crystal  space group  system  theory  result
Cu2SSnTe2  Imm2  -  HSE06  near-Fermi-level density of states (DOS, window half-width ≈ 0.4 eV) 0.114 states/eV per atom
AgAuTi2  P2/m  (4,4) superlattice  LDA  near-Fermi-level density of states (DOS, window half-width ≈ 0.4 eV) 1.260 states/eV per atom; spin polarization around the Fermi energy 3.07 %
AsTe  Fm-3m  -  r²SCAN+SOC  near-Fermi-level density of states (DOS, window half-width ≈ 0.4 eV) 0.478 states/eV per atom
AlAuPt  Cmmm  (1,1) superlattice  PBEsol  near-Fermi-level density of states (DOS, window half-width ≈ 0.4 eV) 0.305 states/eV per atom